Computed values

In1.792La0.208O3 in Ia-3, random alloy
functional: r²SCAN
mean first-shell distance R for In–O pairs: 2.20 angstrom
mean first-shell distance R for La–O pairs: 2.38 angstrom

ZnxMg1−xAl2O4 (x = 0.125) in Fd-3m, no. 227, randomly mixed alloy
functional: r²SCAN
mean first-shell distance R for Zn–O pairs: 1.95 angstrom
mean first-shell distance R for Mg–O pairs: 1.94 angstrom

ZnSe1−xSx (x = 0.509) in F-43m, no. 216, randomly mixed alloy
functional: r²SCAN
mean first-shell distance R for Zn–Se pairs: 2.44 angstrom
mean first-shell distance R for Zn–S pairs: 2.35 angstrom

Ni2.25Cu0.75Pt in Pm-3m, no. 221, randomly mixed alloy
functional: r²SCAN
average first-neighbour Ni–Ni interatomic distance: 2.57 angstrom
mean first-shell distance R for Ni–Cu pairs: 2.59 angstrom
mean first-shell distance R for Ni–Pt pairs: 2.57 angstrom
average first-neighbour Cu–Cu interatomic distance: 2.58 angstrom
mean first-shell distance R for Cu–Pt pairs: 2.58 angstrom

InxGa1−xSe (x = 0.896) in P63/mmc, no. 194, randomly mixed alloy
functional: r2SCAN+rVV10
average first-neighbour In–In interatomic distance: 2.78 angstrom
mean first-shell distance R for In–Ga pairs: 2.63 angstrom
mean first-shell distance R for In–Se pairs: 2.64 angstrom
mean first-shell distance R for Ga–Se pairs: 2.47 angstrom

SbxBi1−xTe (x = 0.75) in P-3m1, no. 164, randomly mixed alloy
functional: r2SCAN+rVV10
average first-neighbour Sb–Sb interatomic distance: 2.91 angstrom
mean first-shell distance R for Sb–Bi pairs: 2.98 angstrom
mean first-shell distance R for Sb–Te pairs: 3.09 angstrom
average first-neighbour Bi–Bi interatomic distance: 3.06 angstrom
mean first-shell distance R for Bi–Te pairs: 3.14 angstrom

Cu0.25Ag0.75GaTe2 in I-42d, random alloy
functional: r2SCAN+rVV10
mean first-shell distance R for Cu–Te pairs: 2.58 angstrom
mean first-shell distance R for Ag–Te pairs: 2.76 angstrom

W0.95Pt0.05Se2 in P63/mmc, random alloy
functional: r2SCAN+rVV10
mean first-shell distance R for W–Se pairs: 2.53 angstrom
mean first-shell distance R for Pt–Se pairs: 2.66 angstrom

V3Ge0.5Al0.5 in Pm-3n, no. 223, randomly mixed alloy
functional: r²SCAN
mean first-shell distance R for V–Ge pairs: 2.67 angstrom
mean first-shell distance R for V–Al pairs: 2.68 angstrom

CaVxFe1−xO3 (x = 0.25) in Pnma, no. 62, randomly mixed alloy
functional: r2SCAN+U
mean first-shell distance R for V–O pairs: 1.90 angstrom
mean first-shell distance R for Fe–O pairs: 1.96 angstrom

NixMn1−xO (x = 0.5) in Fm-3m, no. 225, randomly mixed alloy
functional: r2SCAN+U
mean first-shell distance R for Ni–O pairs: 2.13 angstrom
mean first-shell distance R for Mn–O pairs: 2.19 angstrom

MgxV1−xS (x = 0.625) in Fm-3m, no. 225, randomly mixed alloy
functional: r²SCAN
mean first-shell distance R for Mg–S pairs: 2.59 angstrom
mean first-shell distance R for V–S pairs: 2.56 angstrom

LaxY1−xVO4 (x = 0.25) in I41/amd, no. 141, randomly mixed alloy
functional: r²SCAN
mean first-shell distance R for La–O pairs: 2.48 angstrom
mean first-shell distance R for Y–O pairs: 2.38 angstrom

Ga0.75Al1.25O3 in C2/m, random alloy
functional: r²SCAN
mean first-shell distance R for Ga–O pairs: 1.93 angstrom
mean first-shell distance R for Al–O pairs: 1.87 angstrom

Sr0.371Ba0.629O2 in I4/mmm, random alloy
functional: r²SCAN
mean first-shell distance R for Sr–O pairs: 2.68 angstrom
mean first-shell distance R for Ba–O pairs: 2.76 angstrom

Sr0.75Ca2.25SiO in Pnma, no. 62, randomly mixed alloy
functional: r2SCAN+rVV10
mean first-shell distance R for Sr–O pairs: 2.49 angstrom
mean first-shell distance R for Ca–O pairs: 2.37 angstrom